When the reaction AlI* → Al* + I* on Al-terminated D023-ZrAl3(110) is calculated with harmonic transition-state theory on RPBE//rev-vdW-DF2, the base-10 logarithm of the forward reaction rate constant in s⁻¹ at 200 °C is 9.8, the base-10 logarithm of the forward reaction rate constant in s⁻¹ at 300 °C is 10.2, the base-10 logarithm of the forward reaction rate constant in s⁻¹ at 400 °C is 10.6, the base-10 logarithm of the per-site reverse rate constant in s⁻¹ at 300 °C and unit coverages is 6.9 and the log10 of the reactive sticking coefficient at 300 °C is 0.0.